Q: What does r²SCAN+D3(BJ) give for a sheet of BiSb3Se2Te4 in Cm (1 layer) (remark: doubtful)?
A: The hole eff. mass (directional harmonic avg.) is 0.249 m_0.

Task: estimate the TPSS result for Si5C4Ge in P1.
Answer: calculated E_gap 0.0 eV

Task: estimate the WC result for Nb2CIn MAX phase.
Answer: N(E) within ~0.4 eV of E_F 0.447 states/eV per atom

Task: estimate the r2SCAN meta-GGA result for Sb substituting for Zr (site 1 of 4) in ZrSiC2 in R3m (25% Sb).
Answer: calculated max. energy gap near E_F 0.595 eV and calculated energy of the lowest unoccupied state relative to the highest occupied state 0.000 eV

Q: What does DFT-LDA give for neutral V_S in ZrSSe in P3m1 (27 atoms/cell)?
A: The net magnetic moment of the simulation cell (spin only) is 0.000 μB and the largest atomic spin magnetic moment is 0.000 μB.

Q: What does GFN1-xTB (tight binding) give for neutral V_Si in SiGe7 in Cm (32 atoms/cell)?
A: The N(E) within ~0.4 eV of E_F is 0.252 states/eV per atom.

Task: estimate the DFT (PBEsol) result for the HfSe (11-20) surface in P-6m2 (3.5 Å thick).
Answer: surface energy γ 1.4 J/m^2

Q: What does DFT (PBEsol) give for the TiTaGe2Si2 (100) surface in C2 (8.5 Å thick)?
A: The surface energy γ is 1.9 J/m^2.

Task: estimate the r2SCAN meta-GGA result for MgZn4O5 in Imm2.
Answer: mean atomic volume 12 Å3/atom

Task: estimate the rev-vdW-DF2 result for BiNbTe4 in Imma.
Answer: calculated E_gap 0.0 eV

Task: estimate the TPSS result for neutral V_Bi (site 2 of 3) in a sheet of Bi3SbSe6 (20 atoms/cell).
Answer: largest atomic spin magnetic moment 0.124 μB

Task: estimate the HSE06 hybrid DFT result for Pb_In in a sheet of InGaSSe (on 1 of 9 sublattice sites) (remark: doubtful: the step to a band edge, which was taken from another method's bands, may not hold here).
Answer: E_vac − E_CBM 4.3 eV

Task: estimate the r2SCAN meta-GGA result for neutral V_Cr (6-fold site) in a sheet of Cr3AlO4Cl4 (24 atoms/cell) (remark: doubtful).
Answer: ionization energy 6.7 eV

Task: estimate the SevenNet-0 (machine-learned potential) result for Si2CGe in Pmn21.
Answer: mean atomic volume 15 Å3/atom

Task: estimate the MACE-MPA-0 (machine-learned potential) result for TiTa2Si6 in C222.
Answer: mean atomic volume 14 Å3/atom

Task: estimate the PET-MAD-S 1.6 (machine-learned potential) result for the TiPtSi2 (100) surface in Pmn21 (7.1 Å thick).
Answer: surface energy γ 1.3 J/m^2